Computed values

crystal & space group & system & functional & result \\
\hline
monoclinic InCu$_3$O$_6$ & C2/m & nickel-on-copper substitution (NiCu) (4-fold site), sublattice concentration 1/9 & BLYP & density of electronic states g(E) within roughly 0.4 eV on either side of the Fermi level 0.662 states/eV per atom \\
hexagonal Co$_7$Fe & P$\bar{6}$m2 & - & TM & density of electronic states g(E) within roughly 0.4 eV on either side of the Fermi level 0.947 states/eV per atom; electron spin polarization in an energy window around E$_F$ -62.35 %; largest local magnetic moment (spin contribution) 2.491 μ_B \\